Simulation summary

Rb3AgBr2 (I4/mmm) / HSE06 hybrid DFT / calculated E_g^dir 2.195 eV
La2NCl (R-3m), lattice parameters set to La2CCl values / DFT (PBEsol) / electrical resistivity at 300 K 38.9 micro-ohm cm
Cs2PbZn2Se3S (Cm) / rev-vdW-DF2 (remark: doubtful: it includes the strain energy of another functional's geometry) / formation energy per atom -0.89 eV/atom
CsLaTe2 (R3m), uniaxial [11-20] strain of +1.2% / PBEsol+D3(BJ) / calculated E_g^dir 1.984 eV
Sc2In2GaN5 (R-3m) / DFT (PBEsol) / elastic modulus C33 379.8 GPa / elastic modulus C44 86.28 GPa / Voigt-Reuss-Hill Poisson ratio ν_VRH 0.286 / polycrystalline P-wave velocity 7.046 km s⁻¹ / transverse wave speed c_T in a polycrystalline solid 3.859 km s⁻¹ / Debye temperature Θ_D from the average sound velocity 570.0 K
GaAlAsSb (P3m1) / DFT (PBEsol) / K_0 60 GPa
Ta6C5 (C2/m), +2% biaxial strain in the (001) plane, other dimensions held / SevenNet-l3i5 (machine-learned potential) (remark: without LO-TO splitting) / highest-frequency Γ mode without LO–TO splitting 697 cm^-1
Ba2Rh2Si3Ge3 (C2) / DFT-LDA / calculated energy band gap 0.00 eV